Computed values

compound  case  theory  remark  result
clean AlN(10-10) surface  etch step COF2(g) → COF (on 1 Al and 1 N) + F (on 1 Al), with the surface's Al-N formed, and Al-N parted (COF2 breaking its C-F bond), cell area 0.93 nm²  r²SCAN+rVV10  crowded by its periodic images  ZPE correction to the reaction energy (separated reactants → product) 0.03 eV
clean bixbyite In2O3(111) surface  etch step *InBr + HBr(g) → *InBr-Br + H (on 1 O), where Br is shared with In (HBr splitting its H-Br bond; once the site has reacted with 1 HBr), cell area 1.78 nm²  r²SCAN+rVV10  other bonds change too; the product isn't quite the equation's  ZPE correction to the reaction energy (separated reactants → product) 0.15 eV
Si(111)-(2×2) adatom and rest-atom structure, clean  etch step ClF3(g) → ClF2 (on 1 Si) + F (on 1 Si) (ClF3 breaking its Cl-F bond), 1.54 nm² supercell  r²SCAN+rVV10  -  zero-point energy correction to the reaction energy, from separated reactants to product 0.04 eV
hydroxylated anatase TiO2(001), with 4.7 terminal OH per nm²  reaction O-Ti(NMe2)3* + O → O-Ti(NMe2)2(NMeCH2)* + OH (hydrogen abstraction by a radical; following O-H* + Ti(NMe2)4 → O-Ti(NMe2)3* + HNMe2; the grafted Ti is bonded to one O of the surface), 1.28 nm² cell  r²SCAN+rVV10  its electronic state is in doubt; the starting surface has a lower form  zero-point vibrational contribution to the energy of reaction, from isolated reactants to isolated products -0.05 eV
Ge(111) surface with each topmost Ge atom bonded to one H atom  etch step (*Ge)GeI3 + H(g) → *Ge• + GeHI3(g) (H• breaking the last Ge-Ge back bond), cell area 1.25 nm²  r²SCAN+rVV10  other bonds change too  vibrational zero-point energy of the separated products relative to that of the separated reactants 0.19 eV
clean InN(10-10)  reaction Si2H6(g) → SiH3* + SiH3* (dissociative adsorption; SiH3 goes to the N atom and SiH3 to the In atom) at two bonded surface atoms (bare In and bare N), 1.61 nm² cell  r²SCAN+rVV10  -  zero-point energy correction to the reaction energy from the separated reactants to the product 0.05 eV
amorphous SiBCN (hydrogen content 8 at.%, cell composition Si28B24N54C8H10)  reaction B-N + HBr → B-Br + H-N of one molecule with one B-N bond, single typical site: bond length 1.44 Å, B under attack with 2 N and 1 C neighbors, departing N with 1 H and 2 B neighbors at 104° and 114° to the bond  r²SCAN+rVV10  the glass is a bond-switching model; this glass's gap and easiest reactions may be those of defects; the molecule splits at another bond first  ZPE correction to the reaction energy (from the gas-phase molecule and pristine glass) 0.15 eV
W(110) whose terrace holds 0.9 Br atoms per nm²  etch step *WBr4 + *Br → WBr5(g) (the W is an adatom, and takes Br from the terrace), 1.13 nm² supercell  r²SCAN+rVV10  the open-shell product is less sure  ΔZPE for the step to the separated products -0.02 eV
α-quartz SiO2(0001) slab at a geminal hydroxyl coverage of 9.7 OH/nm²  etch step (*O)SiF3 + HCl(g) + NH3(g) → *OH + NH3(g) + SiClF3(g) (HCl breaking the last Si-O back bond, with NH3 as the proton's relay; once the site has reacted with 1 HF), cell area 1.44 nm²  r²SCAN+rVV10  -  vibrational zero-point energy of the separated products relative to that of the separated reactants 0.11 eV
non-crystalline La2Si2O7  reaction La-O + HCl → La-Cl + H-O of one molecule with one La-O bond, single representative site, r(La–O) = 2.51 Å, 7 O on the attacked La, 1 Si + 2 La on the leaving O, angles to the bond 97°/136°  r²SCAN+rVV10  a learned potential made the glass; other bonds change too; the molecule falls apart with no barrier; the attacked bond doesn't fully break; includes a lasting rearrangement of the glass  ZPE correction to the reaction energy (from the gas-phase molecule and pristine glass) 0.15 eV
non-crystalline CaMgSi2O6  reaction Mg-O + HF → Mg-F + H-O of one molecule with one Mg-O bond, single representative site, r(Mg–O) = 1.97 Å, 4 O on the attacked Mg, 1 Si + 2 Mg on the leaving O, angles to the bond 112°/125°  r²SCAN+rVV10  a learned potential made the glass; other bonds change too; the molecule falls apart with no barrier; the attacked bond doesn't fully break  ZPE correction to the reaction energy (from the gas-phase molecule and pristine glass) 0.10 eV
amorphous Si2N2O surface with 1.7 NH2/nm², 3.4 OH/nm² and 3.4 NH/nm²  etch step (*O)2Si(OH)2 + H2O(g) + H2O(g) → (*O)Si(OH)3 + *OH + H2O(g) (H2O breaking the Si-O back bond, with a second H2O as the proton's relay; once the site has reacted with 1 H2O), Si center with Si-O distances of 1.61, 1.62, 1.64 and 1.65 Å before reaction, 1.65 Å bond cleaved, 1.18 nm² simulation cell  r²SCAN+rVV10  its edge-sharing tetrahedra may be unusually reactive; one patch of a glass that a learned potential made; one site of one small amorphous model; the reference surface relaxed to a lower form; the surface is metastable, as it has a lower form  vibrational zero-point energy of the separated products relative to that of the separated reactants 0.08 eV
fluorinated wurtzite ZnO(0001), with 5.6 bridging F per nm²  etch step *ZnF + *O + HF(g) + HF(g) → *ZnF-F + *O-H + HF(g), where F is shared with Zn and Zn (HF splitting its H-F bond over ZnF and O, with a second HF as the proton's relay), at a site with one O that starts bonded to Zn at 1.95, Zn at 2.01, Zn at 2.04 and Zn at 2.05 Å, 1.08 nm² cell  r²SCAN+rVV10  the polar slab has an unscreened field  vibrational zero-point energy of the separated products relative to that of the separated reactants 0.11 eV